Simulation summary

Q: What does derived from strained cells' stresses (r2SCAN+rVV10) give for Na₂AgSb (Cmcm, no. 63)?
A: The longitudinal sound velocity is 3.4 km/s.